Simulation summary

Within PBEsol+DMFT, HfTi2Cr2N5 in R3m ((0001) in-plane biaxial strain of +2.4%) is found to have a maximum PM-phase persistent d-shell moment of 2.687 Bohr magnetons and a largest instantaneous d-shell moment m_inst of 2.963 Bohr magnetons.

WCo4Al5 in P4/mmm was studied in PBEsol+DMFT, where its maximum PM-phase persistent d-shell moment equals 0.236 Bohr magnetons, its largest instantaneous d-shell moment m_inst equals 1.320 Bohr magnetons and its quasiparticle mass enhancement equals 1.393.

Within PBEsol+DMFT, TiNiAgAl in F-43m is found to have a maximum PM-phase persistent d-shell moment of 0.164 Bohr magnetons, a largest instantaneous d-shell moment m_inst of 1.715 Bohr magnetons and a quasiparticle mass enhancement of 1.260.

Within PBEsol+DMFT, chromium titanium aluminum carbide in P63/mmc (+1% [0001] uniaxial strain) is found to have a maximum PM-phase persistent d-shell moment of 0.549 Bohr magnetons, a largest instantaneous d-shell moment m_inst of 1.984 Bohr magnetons and a quasiparticle mass enhancement of 1.537.

TaMnIr2 in Pmmm ((001) in-plane biaxial strain of +0.75%) was studied in PBEsol+DMFT (remark: not the ground state), where its maximum PM-phase persistent d-shell moment equals 2.089 Bohr magnetons and its largest instantaneous d-shell moment m_inst equals 2.720 Bohr magnetons.

Within PBEsol+DMFT, Fe6In2SnPb3 in Imm2 (at 3 GPa) (remark: not the ground state) is found to have a maximum PM-phase persistent d-shell moment of 1.833 Bohr magnetons, a largest instantaneous d-shell moment m_inst of 2.335 Bohr magnetons and a quasiparticle mass enhancement of 4.901.

Within PBEsol+DMFT, TiIr in P4/mmm (-1.6% uniaxial strain along [110]) is found to have a maximum PM-phase persistent d-shell moment of 0.151 Bohr magnetons, a largest instantaneous d-shell moment m_inst of 1.573 Bohr magnetons and a quasiparticle mass enhancement of 1.128.

Within PBEsol+DMFT, VMn3 in Pm-3m is found to have a maximum PM-phase persistent d-shell moment of 0.791 Bohr magnetons, a largest instantaneous d-shell moment m_inst of 2.176 Bohr magnetons and a quasiparticle mass enhancement of 1.827.